r2SCAN+U gives the (110) surface of BaNiF4 in Cmc21 (ending in F over Ni) a vertical relaxation of surface fluorine (negative towards the centre of the slab) of 0.29 angstrom.

hybrid DFT (HSE06) predicts that a randomly mixed alloy of GeₓZn₁₋ₓSe (x = 0.875) in Pnma, orthorhombic has an Ec(k ≈ (0, 0.31, 0.23)) − E_VBM of 1.84 eV.

DFT (r2SCAN) gives a (112̄)-oriented Y₅Nb₂O₁₂ surface in C2/m, monoclinic (terminated by O over NbO₄, O and 2 Y) a vertical relaxation of surface oxygen (negative towards the centre of the slab) of -0.13 angstrom.

r2SCAN with HSE06 band edges gives a substitutional phosphorus impurity at the sulfur site (PS) in chalcopyrite silver aluminum sulfide a zero-phonon line for electron capture in charge state 0 of 1.60 eV, a dFC (electron capture, initial charge state 0) of 0.23 eV, an average vibrational quantum for electron capture by a centre of charge 0 of 44 meV, a lower limit of the Huang-Rhys parameter for electron capture at q = 0 of 5.3, a classical electron capture barrier for charge state 0 of 2.05 eV and an emission peak energy for radiative electron capture in charge state 0 of 1.37 eV.